Task: estimate the r²SCAN result for PdAu4In (C2/m).
Answer: avg. Im ε_inter for λ from 800 to 2500 nm 29

Q: What does r²SCAN give for orthorhombic La4InSnN (Cmcm, No. 63)?
A: The avg. Im ε_inter for λ from 800 to 2500 nm is 26.